We ran r²SCAN on CdSe (space group P6_3/mmc) and found that its energy relative to the wurtzite structure is 139.0 meV/atom.
When rock salt ZnO is calculated with PW91, the energy relative to the wurtzite structure is 155.9 meV/atom.
When CdS (space group P6_3/mmc) is calculated with r²SCAN, the energy relative to the wurtzite structure is 132.0 meV/atom.
We ran PET-MAD-S 1.6 (machine-learned potential) on SiC (space group P63/mmc) and found that its energy relative to the wurtzite structure is 876.5 meV/atom.
We ran rSCAN on sphalerite ZnTe (remark: doubtful: it includes the strain energy of another functional's geometry) and found that its energy relative to the wurtzite structure is -5.91 meV/atom.
When BeO (space group F-43m) is calculated with PET-OMAD-S (machine-learned potential), the energy relative to the wurtzite structure is 7.39 meV/atom.
We ran GGA-PBE on zinc-blende CdTe (space group F-43m) and found that its energy relative to the wurtzite structure is -4.13 meV/atom.